Calculated properties

TiSn2O4 (P4_2/mbc); r2SCAN; static dielectric constant κ 95
ZrCuSiAs-type LaZnAsO; a fit to the RPA's screening (on r²SCAN's bands); inverse screening radius 1.30 Å⁻¹
NaGdCu2F8 (I422); r²SCAN+U; mass density 5.08 g/cc; energy above the convex hull of competing phases -4 meV per atom
LaSiBO5 stillwellite (P3_1), (11-20) facet; r2SCAN; γ_surf 0.9 J m⁻²